According to DFT (r2SCAN), CaHg(SO4)2 in P-3m1 has a ΔH$_f$ of -1.68 eV/atom.
At the DFT (r2SCAN) level, Ba$_5$Ge$_2$N$_6$ in #15 shows a ΔH$_f$ of -0.71 eV/atom.
At the DFT (r2SCAN) level, Hf2Ni2Be15 in R-3m shows a ΔH$_f$ of -0.30 eV/atom.
At the DFT (r2SCAN) level, ν-EuBO$_3$ shows a ΔH$_f$ of -2.99 eV/atom.
At the r2SCAN+rVV10 level, CuLi$_2$KI$_4$ in #121 shows a ΔH$_f$ of -1.10 eV/atom.
According to DFT (r2SCAN), Zn$_2$AuSc$_2$ in #8 has a ΔH$_f$ of -0.54 eV/atom.
According to DFT (r2SCAN), Al$_7$Au$_3$Tb in #167 has a ΔH$_f$ of -0.57 eV/atom.
At the r2SCAN+rVV10 level, CdGaBrCl4 in C2/m shows a ΔH$_f$ of -1.24 eV/atom.